First-principles data

We ran r²SCAN on the (100) surface plane of yttrium scandium arsenide (YScAs) [P4/nmm, #129] (6.1 Å thick) and found that its mean distance to the nearest neighbour is 2.857 Å, its distance between the film's outermost nuclei is 4.612 Å and its shortest distance between two atoms is 2.772 Å.
We ran r²SCAN on the (001) surface plane of scandium tungsten carbide (Sc2W2C3) [C2/m, #12] (10.3 Å thick) and found that its mean distance to the nearest neighbour is 2.085 Å, its distance between the film's outermost nuclei is 8.464 Å and its shortest distance between two atoms is 1.919 Å.
We ran GGA-PBEsol on a (111) film of Mn3Rh (about 8 Å thick, with Ir for the outermost Mn) and found that its mean distance to the nearest neighbour is 2.433 Å, its height between the outermost atoms is 6.314 Å and its distance from a replaced site to the nearest atom of the rest of the film is 2.512 Å.
When the (001) surface plane of intermetallic Pt2AuZn6 [C2/m, #12] (15.7 Å thick) is calculated with r²SCAN, the mean distance to the nearest neighbour is 2.605 Å, the distance between the film's outermost nuclei is 14.50 Å and the shortest distance between two atoms is 2.483 Å.